{"compound": "ordered W0.5Mo0.5S2", "system": "2D form", "method": "GGA-PBE", "electron affinity (EA) [eV]": 4.10}
{"compound": "BiSbS3", "system": "2D form", "method": "PBE+D3", "remark": "doubtful", "electron affinity (EA) [eV]": 5.21}
{"compound": "WTe2", "system": "sheet, +3% biaxial strain in its plane", "method": "HSE06@PBE", "electron affinity (EA) [eV]": 3.60}
{"compound": "SnBiSbTe4", "system": "2D form", "method": "GGA-PBEsol", "electron affinity (EA) [eV]": 4.36}
{"compound": "BiSb3Te6", "system": "2D form, +1.5% in-plane biaxial strain", "method": "PBE+D3(BJ)", "electron affinity (EA) [eV]": 4.53}
{"compound": "zirconium diselenide", "system": "2D form, keeping the PtSe2 lattice", "method": "RPBE", "electron affinity (EA) [eV]": 5.01}
{"compound": "Bi2Se2Te", "system": "2D form", "method": "GGA-PBEsol", "remark": "doubtful", "electron affinity (EA) [eV]": 5.05}
{"compound": "Mo2SSe3", "system": "sheet, +1% uniaxial strain in its plane, at right angles to a shortest lattice vector", "method": "GGA-PBE", "remark": "doubtful", "electron affinity (EA) [eV]": 3.94}
{"compound": "ordered Hf0.5Zr0.5S2", "system": "2D form", "method": "GGA-PBE", "electron affinity (EA) [eV]": 5.23}
{"compound": "hafnium nitride bromide", "system": "2D form, +3% in-plane biaxial strain", "method": "GGA-PBE", "electron affinity (EA) [eV]": 4.39}
{"compound": "Sb2SSeI2", "system": "2D form, -3% in-plane biaxial strain", "method": "HSE06@PBE", "electron affinity (EA) [eV]": 4.04}
{"compound": "ordered W0.5Mo0.5Se2", "system": "2D form, -2% in-plane biaxial strain", "method": "PW91", "electron affinity (EA) [eV]": 3.72}